Calculated properties

Formula & Space group & System & Theory & Calculated band gap [eV] \\
\hline
Ba2InO3Br & P4/nmm & +2% biaxial strain in the (001) plane & HSE & 3.17 \\
ordered AgInS$_{0.5}$Te$_{1.5}$ & C2 & at a pressure of 1.5 GPa & sX-LDA & 0.99 \\